Computed values

| compound | case | method | remark | result |
|---|---|---|---|---|
| pristine Cu(111) | HfCl4 adsorbed on a full inhibitor layer of HCOOH (bound by HCOOH → CHO2* + ½ H2; 6.7 per nm²), less one molecule per cell,, 1.48 nm² cell | r²SCAN+rVV10 | - | d(Cl_ads–Cu_surf), shortest 2.37 angstrom; shortest hafnium–oxygen distance, from the molecule to an inhibitor 2.12 angstrom; height of the precursor Hf atom above the topmost heavy atom of the undisturbed layer 1.3 angstrom; net QTAIM (Bader) charge of the adsorbed species 0.01 e |
| gaseous Mo(CO)4(SMe2) | name: tetracarbonyl(dimethyl sulfide)molybdenum | binary-encounter-Bethe (BEB) theory on Hartree-Fock orbitals with an ωB97M-V threshold | not checked against measurements; Hartree-Fock's electronic state may differ from DFT's | total electron-impact ionization cross section at 8 eV 0.139 Å²; total electron-impact ionization cross section at 10 eV 1.17 Å²; total electron-impact ionization cross section at 12 eV 2.34 Å²; total electron-impact ionization cross section at 15 eV 4.09 Å²; total electron-impact ionization cross section at 20 eV 8.28 Å²; total electron-impact ionization cross section at 30 eV 15.9 Å² |